{"compound": "In6AlGaSb8", "space_group": "Amm2, no. 38", "method": "DFT (r2SCAN)", "computed Eg (direct) [eV]": 0.228}
{"compound": "Na2La2NCl5", "space_group": "I4/mmm, no. 139", "method": "HSE06+D3(BJ)", "computed Eg (direct) [eV]": 0.542}
{"compound": "BiGaCl6", "space_group": "R-3, no. 148", "method": "DFT (r2SCAN)", "computed Eg (direct) [eV]": 3.183}
{"compound": "GaAlB6N8", "space_group": "Pmm2", "system": "at 1 GPa", "method": "rev-vdW-DF2", "computed Eg (direct) [eV]": 2.338}